DFT results

formula, method, remark, result
"a-Al–Ti–O (21.4 at.% Al, 15.5 at.% Ti and 63.1 at.% O)", r2SCAN+rVV10, a learned potential made the glass, mean Born charge (Al) 3.07 e; mean Born charge (O) -2.18 e; mean Born charge (Ti) 4.59 e
amorphous Zn73Hf20Ga7 oxide, r2SCAN+rVV10, a learned potential made the glass, mean Born charge (Ga) 2.78 e; mean Born charge (Hf) 4.78 e; mean Born charge (O) -2.17 e; mean Born charge (Zn) 2.09 e
"a-Si–Ca–O–N (37 at.% Si, 2.4 at.% Ca, 29.1 at.% O and 31.5 at.% N)", r2SCAN+rVV10, a learned potential made the glass, mean Born charge (Ca) 2.41 e; mean Born charge (N) -2.23 e; mean Born charge (O) -1.89 e; mean Born charge (Si) 3.24 e
"a-Sn–In–Zn–W–O (15.8 at.% Sn, 10.4 at.% In, 6.1 at.% Zn, 3.6 at.% W and 64.1 at.% O)", r2SCAN+rVV10, a learned potential made the glass, mean Born charge (In) 3.38 e; mean Born charge (O) -2.08 e; mean Born charge (Sn) 4.12 e; mean Born charge (W) 5.55 e; mean Born charge (Zn) 2.25 e
"a-Si–Ba–Al–O–N (22.8 at.% Si, 13.2 at.% Ba, 4 at.% Al, 50.4 at.% O and 9.6 at.% N)", r2SCAN+rVV10, a learned potential made the glass, mean Born charge (Al) 2.58 e; mean Born charge (Ba) 2.63 e; mean Born charge (N) -2.17 e; mean Born charge (O) -1.85 e; mean Born charge (Si) 3.05 e
"a-Al–Hf–La–O (25.8 at.% Al, 10.2 at.% Hf, 1.9 at.% La and 62 at.% O)", r2SCAN+rVV10, a learned potential made the glass, mean Born charge (Al) 2.88 e; mean Born charge (Hf) 4.60 e; mean Born charge (La) 4.10 e; mean Born charge (O) -2.08 e
"a-Sn–Al–O (25.2 at.% Sn, 9.8 at.% Al and 65 at.% O)", r2SCAN+rVV10, a learned potential made the glass, mean Born charge (Al) 2.96 e; mean Born charge (O) -2.03 e; mean Born charge (Sn) 4.07 e
"a-La–Te–O (16.2 at.% La, 19.8 at.% Te and 64 at.% O)", r2SCAN+rVV10, a learned potential made the glass, mean Born charge (La) 4.24 e; mean Born charge (O) -2.17 e; mean Born charge (Te) 3.53 e
"a-Si–Sr–O–N (35.8 at.% Si, 6.8 at.% Sr, 15.5 at.% O and 41.9 at.% N)", r2SCAN+rVV10, a learned potential made the glass, mean Born charge (N) -2.32 e; mean Born charge (O) -2.00 e; mean Born charge (Si) 3.11 e; mean Born charge (Sr) 2.54 e
"a-Si–Al–Mg–O (18.6 at.% Si, 13.8 at.% Al, 4.8 at.% Mg and 62.8 at.% O)", r2SCAN+rVV10, a learned potential made the glass, mean Born charge (Al) 2.69 e; mean Born charge (Mg) 2.04 e; mean Born charge (O) -1.69 e; mean Born charge (Si) 3.15 e
amorphous Al61Ti29La10 oxide, r2SCAN+rVV10, a learned potential made the glass, mean Born charge (Al) 2.98 e; mean Born charge (La) 4.20 e; mean Born charge (O) -2.14 e; mean Born charge (Ti) 4.41 e
amorphous Zn67In33 oxide, r2SCAN+rVV10, a learned potential made the glass, mean Born charge (In) 3.17 e; mean Born charge (O) -2.11 e; mean Born charge (Zn) 2.11 e
a-SiC (density 2.539 g/cm³), r2SCAN+rVV10, a learned potential made the glass; the glass is under strong stress, mean Born charge (C) -2.66 e; mean Born charge (Si) 2.66 e
amorphous Al65Ti19La16 oxide, r2SCAN+rVV10, a learned potential made the glass, mean Born charge (Al) 2.86 e; mean Born charge (La) 4.08 e; mean Born charge (O) -2.06 e; mean Born charge (Ti) 4.05 e
"a-Hf–Ba–Si–Zr–O–N (19.3 at.% Hf, 9.3 at.% Ba, 7 at.% Si, 3.1 at.% Zr, 47.8 at.% O and 13.5 at.% N)", r2SCAN+rVV10, a learned potential made the glass, mean Born charge (Ba) 2.83 e; mean Born charge (Hf) 4.49 e; mean Born charge (N) -2.78 e; mean Born charge (O) -2.34 e; mean Born charge (Si) 3.20 e; mean Born charge (Zr) 4.57 e
"a-Ta–Zr–O (25.3 at.% Ta, 3.8 at.% Zr and 70.9 at.% O)", r2SCAN+rVV10, a learned potential made the glass, mean Born charge (O) -2.50 e; mean Born charge (Ta) 6.15 e; mean Born charge (Zr) 5.62 e
amorphous Si62Al18P13Mg7 oxide, r2SCAN+rVV10, a learned potential made the glass, mean Born charge (Al) 2.70 e; mean Born charge (Mg) 2.03 e; mean Born charge (O) -1.60 e; mean Born charge (P) 3.47 e; mean Born charge (Si) 3.19 e
"a-BN:H (49 at.% B, 21 at.% N and 30 at.% H, density 2.651 g/cm³)", r2SCAN+rVV10, a learned potential made the glass; the glass is under strong stress, mean Born charge (B) 0.86 e; mean Born charge (H) 0.04 e; mean Born charge (N) -2.11 e
a-SbTeSe (atomic ratio Sb:Te:Se = 40:26:34), r2SCAN+rVV10, a learned potential made the glass, mean Born charge (Sb) 3.42 e; mean Born charge (Se) -2.56 e; mean Born charge (Te) -2.08 e
"a-Ga–Ge–W–In–O (14.2 at.% Ga, 10.2 at.% Ge, 6.8 at.% W, 2.7 at.% In and 66.1 at.% O)", r2SCAN+rVV10, a learned potential made the glass, mean Born charge (Ga) 3.09 e; mean Born charge (Ge) 3.38 e; mean Born charge (In) 3.34 e; mean Born charge (O) -1.79 e; mean Born charge (W) 4.63 e
amorphous In67Ga33 oxide, r2SCAN+rVV10, a learned potential made the glass, mean Born charge (Ga) 2.95 e; mean Born charge (In) 3.24 e; mean Born charge (O) -2.10 e
"a-La–Mg–O–N (32.7 at.% La, 10.9 at.% Mg, 49 at.% O and 7.3 at.% N)", r2SCAN+rVV10, a learned potential made the glass, mean Born charge (La) 3.97 e; mean Born charge (Mg) 1.90 e; mean Born charge (N) -3.14 e; mean Born charge (O) -2.60 e
amorphous Ta39Nb31Hf18Ge12 oxide, r2SCAN+rVV10, a learned potential made the glass, mean Born charge (Ge) 3.94 e; mean Born charge (Hf) 5.36 e; mean Born charge (Nb) 5.79 e; mean Born charge (O) -2.35 e; mean Born charge (Ta) 5.93 e
a-GeTeSe (atomic ratio Ge:Te:Se = 23:30:47), r2SCAN+rVV10, a learned potential made the glass, mean Born charge (Ge) 2.46 e; mean Born charge (Se) -1.30 e; mean Born charge (Te) 0.17 e
"a-Zn–Al–O (30.9 at.% Zn, 15.2 at.% Al and 53.8 at.% O)", r2SCAN+rVV10, a learned potential made the glass, mean Born charge (Al) 2.65 e; mean Born charge (O) -1.92 e; mean Born charge (Zn) 2.03 e
"a-Al–Hf–Sr–O (31.1 at.% Al, 4.8 at.% Hf, 4 at.% Sr and 60.2 at.% O)", r2SCAN+rVV10, a learned potential made the glass, mean Born charge (Al) 2.73 e; mean Born charge (Hf) 4.35 e; mean Born charge (O) -1.92 e; mean Born charge (Sr) 2.50 e
"a-Al–Ta–Ti–O (13.2 at.% Al, 10.5 at.% Ta, 10.1 at.% Ti and 66.2 at.% O)", r2SCAN+rVV10, a learned potential made the glass, mean Born charge (Al) 3.18 e; mean Born charge (O) -2.26 e; mean Born charge (Ta) 5.79 e; mean Born charge (Ti) 4.63 e
"a-Hf–Y–O–N (28 at.% Hf, 7.4 at.% Y, 59.4 at.% O and 5.2 at.% N)", r2SCAN+rVV10, a learned potential made the glass, mean Born charge (Hf) 4.89 e; mean Born charge (N) -3.11 e; mean Born charge (O) -2.53 e; mean Born charge (Y) 3.91 e
a-GeTeSe (atomic ratio Ge:Te:Se = 27:28:45), r2SCAN+rVV10, a learned potential made the glass, mean Born charge (Ge) 2.35 e; mean Born charge (Se) -1.36 e; mean Born charge (Te) -0.08 e
"a-Zn–Zr–Ga–Sn–O (20.2 at.% Zn, 11.5 at.% Zr, 6.6 at.% Ga, 2.9 at.% Sn and 58.8 at.% O)", r2SCAN+rVV10, a learned potential made the glass, mean Born charge (Ga) 3.02 e; mean Born charge (O) -2.25 e; mean Born charge (Sn) 3.95 e; mean Born charge (Zn) 2.17 e; mean Born charge (Zr) 4.96 e
"a-Hf–Al–La–O (22.1 at.% Hf, 9.6 at.% Al, 3.9 at.% La and 64.4 at.% O)", r2SCAN+rVV10, a learned potential made the glass, mean Born charge (Al) 2.97 e; mean Born charge (Hf) 4.79 e; mean Born charge (La) 4.23 e; mean Born charge (O) -2.34 e
amorphous B37N31C27H5 at 2.925 g/cm³, r2SCAN+rVV10, a learned potential made the glass; the glass is under strong stress, mean Born charge (B) 1.97 e; mean Born charge (C) -0.33 e; mean Born charge (H) 0.27 e; mean Born charge (N) -2.13 e